Calculated properties

orthorhombic Ag-Au-In-Sn compound Ag7Au2In2Sn (#44) by DFT (r2SCAN) => EFG V_zz (Au) -12.1 ×10²¹ V/m², asymmetry parameter of the electric field gradient at Au 0.69, size of the Au NMR quadrupolar coupling C_Q 160 MHz, highest nuclear quadrupole resonance frequency of gold 85.9 MHz